DFT results

phosphorus at the coincidence-lattice interface of iridium (111) with the oxygen-terminated (0001) face of α-quartz SiO2, A = 0.83 nm² per solute, coincidence lattice of 13:4 surface meshes, azimuthal rotation 13.9°, SiO2 strained by -0.4% and -0.4% by DFT-PBEsol (remark: not checked against measurements; an idealized interface, with no sites tried inside the SiO2; the partner has distorted) → solute segregation energy to the lowest-energy site from a substitutional site in bulk Ir (negative if bound) -3.46 eV
the reaction (EtCp)* + O* → cyclo[C(CHCH3)CHCHCHCH]* + OH* on Mo(110) by harmonic transition-state theory on r2SCAN+rVV10//rev-vdW-DF2 (remark: the same calculation in rev-vdW-DF2 missed its lab check on barriers) → 200 °C forward rate constant per site at unit coverages, log10(k/s⁻¹) 2.2, 300 °C forward rate constant per site at unit coverages, log10(k/s⁻¹) 4.1, 400 °C forward rate constant per site at unit coverages, log10(k/s⁻¹) 5.4, log10 of the reverse rate coefficient in s⁻¹ per surface site at 300 °C, for unit coverages of the reacting species 7.4
TaN (tantalum nitride) (No. 225), Cl randomly substituted for N, concentration 12% on the nitrogen sublattice, 5.8 per 100 sites overall by DFT-PBEsol (remark: the perfect host distorts too; part may come from the host's own distortion; the lattice partly rebuilt itself on relaxing; a cell changed shape, which a film might not allow) → r.m.s. atomic displacement √⟨u²⟩ relative to the lattice sites 0.44 Å, largest principal strain against the perfect crystal at equal volume (in any cell, uncertain by up to 2 points) 11.0 %
free-standing wz-GaN(0001) (bulk space group P6_3mc, thickness of 2 cation layers), 2×2 cell, with 1 × (N³⁻ added on the positive face and N³⁻ taken off on the negative face) per 35 Å² cell, faces named by its polarization as cut by r2SCAN on r2SCAN+rVV10 geometries (remark: not checked against measurements; the film left that phase as it relaxed, and what it became depends on the search; the phase may yet survive in DFT) → slab energy in excess of the bulk crystal divided by the total area of both surfaces 2.359 J/m2, formation energy E_f with respect to bulk wurtzite (P63mc) 1293.2 meV per cation, vacuum level (VL) offset of the +P face with respect to the −P face -0.43 eV